DFT results

DFT (r2SCAN) predicts that the (110) Sr2La2O5 surface (space group Cmce) (remark: may be polar) has a surface energy of 1.16 J/m2.
r2SCAN+rVV10 predicts that KPt2In2 (space group I4/mmm) has a magnetic moment of 0.00 μB/atom.
r2SCAN+U, scaled to measurement gives Tl2Zn3F8 (space group C2/m) an energy of Mn²⁺'s emission from r2SCAN+U of 1.99 eV.
the study of adsorption in HSE06 (starting from r2SCAN's structures) predicts that the (100) InAl3As4 surface (space group P-43m) has an adsorption energy of H by HSE06 of 0.60 eV.